r2SCAN meta-GGA run on Ir2MgSi(1 1 0) surface in Fm-3m, t_film = 4.2 Å finished: work function = 4.4 eV